Simulation summary

Compound	Space group	System	Method	Remark	Result
wurtzite AlN	P63mc	Mg on Al's site next to a vacancy of Al, charge 0, spin 1, about Cs symmetry, nucleus: N with 2 Al at 1.85 Å and 1 Mg at 2.02 Å, 3.5 Å from the atom with the most spin	r2SCAN on HSE06 geometries	the ground state is unsure; may be spin-contaminated; in a test radical the isotropic part was over 25% off the all-electron value	isotropic ¹⁴N hyperfine coupling a -19.9 MHz; axial ¹⁴N hyperfine coupling b (A∥ = a + 2b) -17.4 MHz
gallium nitride	-	defect pair of an O atom occupying a N lattice site and the N vacancy, charge +1, spin 1/2, about Cs symmetry, nucleus: N with 4 Ga at 1.94 to 1.97 Å, 1.96 Å from the atom with the most spin, mean of 2 alike	hybrid DFT (HSE06)	-	isotropic ¹⁴N hyperfine coupling a 8.37 MHz; axial ¹⁴N hyperfine coupling b (A∥ = a + 2b) 1.09 MHz; quadrupole coupling eQVzz/h of ¹⁴N 0.70 MHz; field-gradient asymmetry η 0.57; net spin on the atom (in its Voronoi cell) 0.022 electrons; net s spin on the atom (in its PAW sphere) 0.003 electrons